DFT results

- CrIr2Rh (Ama2): r2SCAN+rVV10 (remark: doubtful: it includes the strain energy of another functional's geometry) formation energy -0.2 eV per atom
- Ti6Ni7Al16 (Fm-3m): MACE-MPA-0 (machine-learned potential) formation energy -0.6 eV per atom
- Al$_3$Ni$_2$Mn (P4/mmm, no. 123): r2SCAN (remark: doubtful: it includes the strain energy of another functional's geometry) formation energy -0.6 eV per atom
- V3Mn2Co (P4/mmm): optPBE-vdW (remark: doubtful: it includes the strain energy of another functional's geometry) formation energy -0.2 eV per atom
- Ca2MnTaO6 (P21/m): PBEsol formation energy -2.8 eV per atom
- In$_3$Ag$_2$RhLa$_3$ (P-62m, no. 189): r2SCAN+SOC (remark: doubtful: it includes the strain energy of another functional's geometry) formation energy -0.6 eV per atom
- VTlF2 (R-3m): r2SCAN formation energy -2.1 eV per atom
- Al$_{12}$Nb$_3$Ti (Im-3m, no. 229): SCAN (remark: doubtful: it includes the strain energy of another functional's geometry) formation energy -0.3 eV per atom
- AsTe$_2$ (P-3m1, no. 164): r2SCAN formation energy 0.1 eV per atom
- Li$_2$RbSbBr$_6$ (R-3, no. 148): PBEsol formation energy -1.4 eV per atom
- RbK2PtO4 (I-4m2): BEEF-vdW (remark: doubtful: it includes the strain energy of another functional's geometry) formation energy -1.1 eV per atom
- Pd$_3$PtAs (C2/m, no. 12): N12 formation energy -0.3 eV per atom